Calculated properties

| Compound | Space group | Case | Theory | Remark | Result |
|---|---|---|---|---|---|
| ZrSiO$_4$ | I4$_1$/amd, tetragonal | interstitial Au ($\mathrm{Au_{i}}$) | G₀W₀@r2SCAN + r2SCAN relaxation energies | a lower state may be missing; spin-orbit coupling matters here, and is left out; less sure for a partly filled d or f shell; the carriers may be the host's own; an unsure finite-size correction; the host's gap may be too narrow; not converged with the cell's size; not checked against measurements | transition level above valence band (+3/+2) 1.18 eV |
| In_6/c-TaN(100) (clean surface, distorted cubic substrate) | - | most stable structure that is 3D or stands on the surface | DFT (PBEsol) | a soft, vacancy-free slab, unlike the real crystal | shortest In-In distance within the cluster 2.91 Å; shortest distance to a surface N atom 2.40 Å; net Bader charge on the cluster 0.36 e; net Hirshfeld spin moment on the cluster 0.0 μB; adhesion energy against the free cluster frozen in this shape (positive if bound) 7.41 eV |
| the reaction SiBrCH3* → CH3* + SiBr* on Si-terminated ZrSi2(021) (axes c < a < b) | - | - | harmonic transition-state theory on RPBE//rev-vdW-DF2 | - | log10 of the forward rate constant in s⁻¹ (200 °C) -2.3; log10 of the forward rate constant in s⁻¹ (300 °C) 0.3; log10 of the forward rate constant in s⁻¹ (400 °C) 2.1; log10 of the backward rate constant in s⁻¹ (300 °C, per site at unit coverages) -4.1 |
| amorphous indium zinc oxide with an atomic In:Zn ratio of 1:2 | - | Zn atom (bonded to 3 O; to 4 O without the defect; 2.47 Å from the defect) at an O vacancy (charge +2; the missing O was bonded to 1 In and 3 Zn; nearest metals Zn at 1.8 Å, In at 2.5 Å, Zn at 2.5 Å, Zn at 2.6 Å and In at 3.3 Å) | r2SCAN meta-GGA | not checked against measurements; a learned potential made the glass; includes a lasting rearrangement of the glass; without the cell's charged background, about 0.2 eV higher per unit of positive charge; with the core hole its sign may differ | initial-state Zn 1s binding-energy shift (relative to its element's mean in the defect-free film) 0.92 eV; initial-state Zn 1s binding-energy shift (relative to the same atom without the defect) 0.65 eV |
| amorphous Ga-Zn oxide (Ga:Zn = 5:1) | - | O atom (bonded to 3 Ga; 2.59 Å from the defect) at interstitial H (charge -1; as H on metal; nearest metals Ga at 1.6 Å, Ga at 1.7 Å, Ga at 2.8 Å, Ga at 3.0 Å and Ga at 3.1 Å) | LAK on r2SCAN geometries | such values missed their lab check; a learned potential made the glass; usually not the lowest form at this charge | quadrupole coupling C_Q of ¹⁷O 4.35 MHz |
| Ir (single atom) / free-standing pristine 1L 1T-PtS$_2$ | - | - | HSE06+rVV10 on r2SCAN+rVV10 geometries | the same calculation in r2SCAN+rVV10 missed its lab check; at its deepest site the atom has taken the place of one Pt, which it pushed off | binding energy (at its deepest site, against the free atom, positive if bound) 4.50 eV |
| monoclinic ZrO$_2$ | P2$_1$/c, monoclinic | substitutional S impurity at the O site (SO), charge +1, spin 1/2, on the O site with 3 Zr at a mean 2.09 Å, about C1 symmetry, nucleus: Zr with 6 O at 2.07 to 2.20 Å and 1 S at 2.47 Å, 2.47 Å from the atom with the most spin | HSE06 hybrid DFT | this charge is never the stable one; the isotropic part lacks core polarization | axial ⁹¹Zr hyperfine coupling b (A∥ = a + 2b) 0.64 MHz |
| oxygen vacancy near the SiO$_2$/Ge(001) interface | - | site in the amorphous SiO$_2$ film, 2.8 Å off interface 2, CN = 2 (Si) | r2SCAN meta-GGA | one site in one model; shallow levels aren't counted | stable charge across the gap of Ge 0.00 e |
| gaseous SnMe3(CH2SiMe3) | - | name: trimethyl(trimethylsilylmethyl)tin | binary-encounter-Bethe (BEB) theory on Hartree-Fock orbitals with an ωB97M-V threshold | this method missed its lab check | peak total electron-impact ionization cross section 27.4 Å² |
| dissociation of adsorbed HCHO into CH$_2$* and O* on Ru(0001) bearing 2.9 trimethylenemethane per nm² | - | 1.02 nm² cell, tmm: trimethylenemethane | optB88-vdW//rev-vdW-DF2 | the same calculation in rev-vdW-DF2 missed its lab check on clean surfaces' barriers | activation barrier from the adsorbed reactant 1.07 eV; reverse activation barrier from the separately adsorbed products 1.93 eV; energy of the transition state less that on the clean surface, both relative to the gas 0.65 eV |
| MgO | - | interstitial He ($\mathrm{He_{i}}$) diffusion, path: the lowest for long-range travel, charge 0 | DFT (PBEsol) | not checked against measurements | migration barrier 0.76 eV; migration volume (positive if pressure raises the barrier) 3.3 Å³; slope of the migration barrier with tensile biaxial strain in the (001) plane (minimum over orientations) -188 meV/%; slope of the migration barrier with tensile biaxial strain in the (001) plane (maximum over orientations) 27 meV/%; slope of the migration barrier with tensile strain under uniaxial stress along [110] (minimum over orientations) -125 meV/%; slope of the migration barrier with tensile strain under uniaxial stress along [110] (maximum over orientations) 12 meV/% |
| 4H-SiC | - | Al–Al defect pair (AlSi–AlSi), 4H polytype, charge 0, spin 1, on the quasi-cubic site of Si and the quasi-cubic site of Si, about Cs symmetry, nucleus: C with 2 Si at 1.83 to 1.84 Å and 2 Al at 1.98 to 1.99 Å, with the most spin | PBEsol on HSE06 geometries | the ground state is unsure; probably depends on the cell's size | isotropic ¹³C hyperfine coupling a 6.26 MHz; axial ¹³C hyperfine coupling b (A∥ = a + 2b) 7.52 MHz; net spin on the atom (in its Voronoi cell) 0.233 electrons |